Task: estimate the hybrid DFT (HSE06) result for hexagonal La$_2$YCl$_9$ [P6$_3$, no. 173].
Answer: E$_{form}$ -2.5 eV atom⁻¹

Task: estimate the DFT (r2SCAN) result for monoclinic Rh$_2$In$_{11}$ [Pm, no. 6].
Answer: E$_{form}$ -0.2 eV atom⁻¹

Task: estimate the DFT (r2SCAN) result for cubic NiPd$_4$Cu$_3$ [Im$\bar{3}$m, no. 229] (spin polarisation off).
Answer: E$_{form}$ -0.1 eV atom⁻¹

Q: What does DFT (r2SCAN) give for RhO2H [Pnnm]?
A: The E$_{form}$ is -1.0 eV atom⁻¹.

Q: What does DFT (PBE) give for Sn3Se4 [Cmc21]?
A: The E$_{form}$ is -0.4 eV atom⁻¹.

Task: estimate the DFT (r2SCAN) result for hexagonal NaLaZn$_2$Sn$_2$ [P6$_3$/mmc, no. 194].
Answer: E$_{form}$ -0.4 eV atom⁻¹

Q: What does hybrid DFT (HSE06) give for rhombohedral Mg$_3$Al$_3$N$_5$ [R3m, no. 160]?
A: The E$_{form}$ is -1.1 eV atom⁻¹.

Task: estimate the hybrid DFT (HSE06) result for monoclinic Cu$_2$SiS$_3$.
Answer: E$_{form}$ -0.6 eV atom⁻¹